RPBE + transition-state theory with r2SCAN vibrations run on Al2Ca in Fd-3m, V_Al-V_Ca divacancy (remark: the same calculation in r2SCAN missed its lab check on diffusion in compounds) finished: log₁₀ of the defect's own diffusivity (cm²/s, not multiplied by defect concentration) at 300 °C = -8.4
rev-vdW-DF2//r2SCAN+rVV10 run on a-Si3N4 with 4.3 NH2/nm² and 4.3 NH/nm², reaction N-H* + SiCl4 → N-SiCl3* + HCl, cell footprint 1.16 nm² (remark: not checked against measurements; its edge-sharing tetrahedra may be unusually reactive; one patch of a glass that a learned potential made; the slab has a lower form) finished: energy of the separated products relative to the separated reactants = -0.50 eV
LDA on r2SCAN+rVV10 geometries run on unsupported 8-cation-layer ZrO2 (101) slab cleaved from the centrosymmetric orthorhombic Pbcn phase, orientation given for a 5.0 × 5.6 × 5.2 Å bulk cell, each surface carrying 3 adsorbed H2O per 41 Å² (remark: the same calculation in r2SCAN+rVV10 missed its lab check; the Pbcn crystal isn't quite a minimum) finished: γ_surf (mean of both faces, relative to the crystal and free H2O at 0 K) = -0.49 J/m2
LAK + defect scattering theory run on Re2Al in I4/mmm, vacancy on the Re sublattice (remark: not checked against measurements) finished: average residual resistivity per at.% over crystal directions, dilute limit = 29.5 μΩ cm per at.%
rev-vdW-DF2//r2SCAN+rVV10 run on bare Ru(0001) slab, reaction Hf(NEtMe)4 → Hf(NEtMe)3* + NEtMe* (Hf(NEtMe)4 = tetrakis(ethylmethylamido)hafnium) at a full inhibitor layer of trimethoxy(propyl)silane (bound by Si(nPr)(OMe)3 → SiC6H15O3* + ½ H2; 1.9 per nm²), cell footprint 1.57 nm² (remark: not checked against measurements; the inhibitors move aside, over an unknown barrier) finished: transition-state energy relative to the separated reactants = 2.01 eV, activation barrier from the adsorbed state = 2.77 eV, ETS(inhibited) − ETS(uninhibited), each at its best site = 4.33 eV, ΔEr for forming the adsorbed products from the non-interacting reactants = 0.23 eV
ωB97X-D3(BJ) run on gaseous TeO(OH)⁺, singlet, cation of: hydroxooxotellurium finished: stockholder (Hirshfeld) charge on Te = 1.16 e, Hirshfeld atomic charge of the terminal O on the Te centre = -0.21 e, Hirshfeld (stockholder) charge of coordinated OH = 0.05 e
rev-vdW-DF2 run on C2H4* → CH2CH* + H* on Ir(111) precovered with 3.9 CH3C/nm², 1.03 nm² of surface per periodic cell (remark: this method missed its lab check on clean surfaces' barriers) finished: energy barrier for the surface reaction from the adsorbed initial state = 0.47 eV, reverse reaction barrier with respect to separately adsorbed products = 0.61 eV, coverage-induced shift of the transition-state energy from its clean-surface value, both relative to the gas phase = 0.44 eV
DFT (r2SCAN) run on amorphous indium zinc oxide with an atomic In:Zn ratio of 1:1, Zn atom (bonded to 4 O; 3.80 Å from the defect) at an O vacancy (charge +2; the missing O was bonded to 2 In and 2 Zn; nearest metals Zn at 2.1 Å, In at 2.3 Å, In at 2.5 Å, Zn at 3.0 Å and Zn at 3.1 Å) (remark: such values missed their lab check; a learned potential made the glass) finished: C_Q(⁶⁷Zn) = -8.7 MHz, asymmetry ηQ of the quadrupole coupling tensor = 0.69